Simulation summary

Within r2SCAN+rVV10, TeO2 on WS2 is found to have a binding energy of 16.54 meV/Å², a spacing of 3.122 Å and an interface dipole of -0.064 eV.
the calcium metaborate (101)/cubic cadmium selenide (100) interface was studied in r2SCAN+rVV10, where its work of separation equals 0.37 J/m², its shortest distance across equals 2.26 Å and its interface dipole equals -0.48 eV.
the lead zirconate (100)/Ba₃Nb₂O₈(011̄2) interface was studied in r2SCAN+rVV10, where its work of separation equals 1.03 J/m², its shortest distance across equals 2.05 Å and its interface dipole equals -0.05 eV.
Within r2SCAN+rVV10, the neodymium oxyselenide (011̄1)/aluminum phosphide (110) interface is found to have a work of separation of 0.90 J/m², a shortest distance across of 1.79 Å and an interface dipole of -1.48 eV.
Within r2SCAN+rVV10 with HSE06 band edges, the La₃TaO₇(001)/lanthanum hafnate (110) heterointerface is found to have a valence offset (film less substrate) of 0.49 eV and a conduction offset (film less substrate) of -0.49 eV.
Within r2SCAN+rVV10, the Nb₂B₃(010)/indium(I) bromide (010) interface is found to have a shortest distance across of 2.90 Å and an interface dipole of 1.21 eV.
Within r2SCAN+rVV10, TiAl-terminated antiperovskite-type Ti₃AlC(111) with a silver(111) overlayer is found to have a work of separation of 2.96 J/m², a work of adhesion (at most twice the metal's surface energy) of 2.48 J/m², a contact angle of 0 degrees and a spacing of 2.40 Å.
the bismuth(011̄2)/magnesium stannide (110) interface was studied in r2SCAN+rVV10, where its shortest distance across equals 3.16 Å and its interface dipole equals 0.11 eV.
Within r2SCAN, the cadmium sulfide (0001)/niobium trialuminide interface is found to have an interface energy of 0.75 J/m².
Within r2SCAN, W solute in Au is found to have a slope of the stacking-fault energy of 4.327 mJ/m² per at.%, a stacking-fault energy of the pure metal of 32.428 mJ/m² and a volume added per dissolved atom of -1.040 Å³.
amorphous Si0.9Ga0.1O1.42N0.35 on Si was studied in r2SCAN with hybrid band edges (remark: a learned potential made the glass; this method failed its lab check), where its electron barrier equals 2.432 eV and its hole barrier equals 3.837 eV.
Within r2SCAN+rVV10 with HSE06 band edges, β-YF3-type yttrium fluoride (010) with a silver(001) overlayer is found to have an electron barrier of 3.48 eV.